Within r2SCAN+rVV10, CoSi2(111) with Si–Co–Si trilayer termination and 8.2 S atoms nm⁻² adsorbed on the initially clean surface (cell area 1.10 nm²) (remark: a rebuilt layer, which a real surface needn't reach; from a provisional projection) is found to have a mean ICOHP of the intact back bonds to Si before the modification (surface Co bonded to 1 S of the added atoms) of -1.99 eV and a mean ICOHP of the intact back bonds to Si after the modification (surface Co bonded to 1 S of the added atoms) of -1.91 eV. Within r2SCAN+rVV10, initially bare 4H-SiC(11-20) after adsorption of 22.4 H per nm² (cell area 1.07 nm²) (remark: a rebuilt layer, which a real surface needn't reach; from a provisional projection) is found to have a mean ICOHP of the intact back bonds to Si before the modification (surface C bonded to 1 H of the added atoms) of -8.18 eV and a mean ICOHP of the intact back bonds to Si after the modification (surface C bonded to 1 H of the added atoms) of -7.22 eV. Within r2SCAN+rVV10, adatom–rest-atom Si(111)(2×2) dosed from the pristine state to 2.0 adsorbed HF per nm² (cell area 1.53 nm²) (remark: a rebuilt layer, which a real surface needn't reach; from a provisional projection) is found to have a mean ICOHP of the intact back bonds to Si before the modification (surface Si bonded to 1 F of the added atoms) of -4.07 eV and a mean ICOHP of the intact back bonds to Si after the modification (surface Si bonded to 1 F of the added atoms) of -4.17 eV.